DFT results

Within HSE06, stage-1 RbC8 (r2SCAN structure, axes a < b < c) is found to have a G/A (ballistic) across (111) of 0.391 ×10¹⁵ S/m².
Within rev-vdW-DF2//r2SCAN+rVV10, the reaction HCl(g) → Cl(surface) + 1/2 H2(g) on W(110) surface carrying 1.2 adsorbed chlorine atoms per nm², with no termination before adsorption (0.85 nm² cell) (remark: r2SCAN+rVV10 missed its lab check) is found to have a cumulative average reaction energy up to this coverage, starting from zero of -1.96 eV.
Within optB88-vdW//rev-vdW-DF2, loss of H from cyclo[C(C(C)(CH2))CH(O)CHC(C)CHCH]* to the surface, giving cyclo[C(C(C)(CH2))CH(O)CC(C)CHCH]* + H*, on Ru(0001) (remark: the same calculation in rev-vdW-DF2 missed its lab check) is found to have a transition-state energy relative to the adsorbed reactant of 1.48 eV.
LuOs2 in P63/mmc was studied in RPBE + Boltzmann transport (remark: the same calculation in r2SCAN missed its lab check; the mean free path is too short for Boltzmann transport to be reliable), where its a-axis phonon-limited resistivity at 373 K equals 144 uOhm cm, its phonon-limited electrical resistivity along c at 373 K equals 57.4 uOhm cm and its average electrical resistivity over crystal directions at 373 K, phonon scattering only equals 96.0 uOhm cm.